Calculations on the removal of one surface atom as MoCl5(g) on Cl-covered Mo(100) at a coverage of 20.2 Cl atoms/nm², starting from the clean surface (lateral cell area of 0.79 nm²) with rev-vdW-DF2//r2SCAN+rVV10 (remark: not checked against measurements; a rebuilt layer, which a real surface needn't reach; an upper bound; its electronic state is in doubt; r2SCAN+rVV10's magnetism here may be an artefact) yield a ΔE<sub>rem</sub> (minimum over sites found, any ligands supplied by the surface) of 2.63 eV.
With r2SCAN+rVV10, we obtain for an unsupported 6-cation-layer (001) slab cleaved from ferroelectric o-Hf<sub>0.5</sub>Zr<sub>0.5</sub>O<sub>2</sub> (Pca21) (polar axis c, Hf and Zr in alternate planes, with 2 × (OH⁻ added on the positive face and H⁺ added on the negative face) per 26 Å² cell, faces named by its polarization as cut) (remark: not checked against measurements; the film left that phase as it relaxed, and what it became depends on the search) an effective coordination number (ECoN) of cation layer 1 from the positive polar face of 6.2, an effective coordination number (ECoN) of cation layer 2 from the positive polar face of 6.6, an effective coordination number (ECoN) of cation layer 3 from the positive polar face of 6.7, an effective coordination number (ECoN) of cation layer 4 from the positive polar face of 6.7, an effective coordination number (ECoN) of cation layer 5 from the positive polar face of 6.6 and an effective coordination number (ECoN) of cation layer 6 from the positive polar face of 6.2.